The point defect Au_{Hg} in magnesium cadmium mercury sulfide (Mg3Cd2HgS6) (P3m1, trigonal) (sublattice concentration 1/4) was studied in r2SCAN+D4 (remark: doubtful: the moment doesn't fit the electron count, so bands are partly filled on this k-mesh), where its net magnetic moment of the simulation cell (spin only) equals 0.556 μB and its maximum spin magnetic moment on a single atom equals 0.144 μB.